atomic hydrogen incorporated interstitially just below the Al-terminated (001) facet of θ-CuAl2, 1.4 H atoms/nm², most stable site 2.15 to 5 Å deep / rev-vdW-DF2 / perpendicular height of hydrogen measured from the outermost atoms of the clean surface -5.17 Å / r(H–nearest Al) 1.68 Å / QTAIM charge of H -0.92 e
subsurface interstitial H under the Rh(100) surface, the most weakly bound atom of an adsorbed layer of 10.4 H atoms/nm² (6 per cell), with the others left on the surface, most stable site 2.15 to 4.3 Å deep / rev-vdW-DF2 / perpendicular height of hydrogen measured from the outermost atoms of the clean surface -3.71 Å / r(H–nearest Rh) 1.94 Å / distance from H to its nearest H neighbor in the adlayer 5.11 Å / QTAIM charge of H -0.06 e
subsurface interstitial H under the Mo(100) surface, 1.3 H atoms/nm², most stable site up to 2.15 Å deep / rev-vdW-DF2 / perpendicular height of hydrogen measured from the outermost atoms of the clean surface -1.22 Å / r(H–nearest Mo) 1.78 Å / QTAIM charge of H -0.48 e
hydrogen interstitial in the subsurface region of Ru(10-10), the most weakly bound atom of an adsorbed layer of 14.4 H atoms/nm² (10 per cell), with the others left on the surface, most stable site up to 2.15 Å deep / rev-vdW-DF2 / perpendicular height of hydrogen measured from the outermost atoms of the clean surface -1.32 Å / r(H–nearest Ru) 1.83 Å / distance from H to its nearest H neighbor in the adlayer 2.62 Å / QTAIM charge of H -0.15 e
hydrogen interstitial in the subsurface region of Pt(111), the most weakly bound atom of an adsorbed layer of 10.6 H atoms/nm² (5 per cell), with the others left on the surface, most stable site up to 2.15 Å deep / rev-vdW-DF2 / perpendicular height of hydrogen measured from the outermost atoms of the clean surface -1.34 Å / r(H–nearest Pt) 1.76 Å / distance from H to its nearest H neighbor in the adlayer 2.94 Å / QTAIM charge of H 0.03 e
H in a subsurface interstitial site below the mixed Si–Ti terminated (131) face of C54-phase TiSi2, axes a < b < c, 1.4 H atoms/nm², most stable site 2.15 to 4.3 Å deep / rev-vdW-DF2 / perpendicular height of hydrogen measured from the outermost atoms of the clean surface -3.53 Å / r(H–nearest Si) 1.79 Å / r(H–nearest Ti) 1.83 Å / QTAIM charge of H -0.57 e
hydrogen interstitial in the subsurface region of Cu(100), the most weakly bound atom of an adsorbed layer of 10.2 H atoms/nm² (6 per cell), with the others left on the surface, most stable site 2.15 to 4.3 Å deep / rev-vdW-DF2 (remark: metastable, as a structure with another adatom moved lies lower) / perpendicular height of hydrogen measured from the outermost atoms of the clean surface -3.41 Å / r(H–nearest Cu) 1.79 Å / distance from H to its nearest H neighbor in the adlayer 5.38 Å / QTAIM charge of H -0.22 e
transition state for hydrogen diffusion into ferromagnetic nickel(111), the most weakly bound atom of an adsorbed layer of 14.7 H atoms/nm² (7 per cell), with the others left on the surface, between its most stable site up to 2.15 Å deep and that 2.15 to 4.3 Å deep / rev-vdW-DF2 / perpendicular height of hydrogen measured from the outermost atoms of the clean surface -1.94 Å / r(H–nearest Ni) 1.54 Å / distance from H to its nearest H neighbor in the adlayer 3.24 Å / QTAIM charge of H -0.19 e / net change in the slab magnetic moment -3.9 μB